r²SCAN+D4 predicts that Bi2OS2 (P4/nmm) has a ρ_calc of 7.60 g/cc and an energy relative to the most stable decomposition products of -7 meV per atom.
r²SCANh gives Zn8CdCu15BiGe7S32 (P1) a heat of formation of -0.59 eV atom⁻¹.
r²SCAN gives YScSb (P4/nmm) a ρ_calc of 5.51 g/cc, an energy relative to the most stable decomposition products of -49 meV per atom, an energy of cohesion of 4.58 eV atom⁻¹ and a DOS(EF) of 0.63 per eV per atom.
derived from a search for surface states (r²SCAN+rVV10) gives wurtzite BeTe (remark: may differ on a face or cut of like energy) a fraction of the bulk semilocal band gap retained at the surface of 92 %.